Calculated properties

At the r2SCAN+D3(BJ) level, AgNa3Br4 (Pm-3m, no. 221) shows an electron effective mass of 0.29 m_e.
At the PBE+D3(BJ) level, B3 ZnO shows an electron effective mass of 0.12 m_e. As measured, ZnO (hexagonal, P63mc) has an electron mass of 0.27 m_e (300 K).
At the PBE+D3 level, AlAs shows an electron effective mass of 0.32 m_e. Experiment gives it an electron mass of 0.71 m_e (low temperature).
According to GGA-PBEsol, KScTe2 (R-3m) has an electron effective mass of 0.59 m_e.
At the r2SCAN+D3(BJ) level, delafossite CuLaO2 (R-3m, no. 166) shows an electron effective mass of 0.72 m_e.
According to AM05+U, ZnMgO2 (P4/mmm, no. 123) (+4.5% shear, axes [001] and [100]) has an electron effective mass of 0.26 m_e.
At the GGA-PBEsol level, MgHgSeTe (Pmm2, no. 25) shows an electron effective mass of 0.06 m_e.
At the GGA-PBE level, NaCl-type CaSe (+1.5% [001] uniaxial strain) (remark: doubtful) shows an electron effective mass of 0.40 m_e.